Calculated properties

rev-vdW-DF2 predicts that the splitting of surface-bound SiH<sub>2</sub>I<sub>2</sub> into adsorbed SiH<sub>2</sub>I and one iodine adatom on the silicon-terminated (112) face of tetragonal WSi<sub>2</sub> precovered with 6.4 bromine atoms per square nanometer (cell cross-section 1.24 nm^2) (remark: the layer has a lower arrangement that the search missed; the surface itself rearranges; the layer rearranges into a higher form than its reference, and a lower one may exist) has a breaking Si-I bond distance at the TS of 2.88 Å, a ν<sub>imag</sub> of the transition state (magnitude, slab frozen) of 65 cm-1, a Q<sub>ads</sub>^TS (Bader, net) of -0.13 e and a zero-point energy contribution to the forward activation barrier of -0.03 eV.

rev-vdW-DF2 gives the reaction SiClI3* → SiClI2* + I* on Co/Si-terminated CoSi2(110) a breaking Si-I bond distance at the TS of 2.74 Å, a ν<sub>imag</sub> of the transition state (magnitude, slab frozen) of 58 cm-1, a Q<sub>ads</sub>^TS (Bader, net) of -0.19 e and a zero-point energy contribution to the forward activation barrier of -0.02 eV.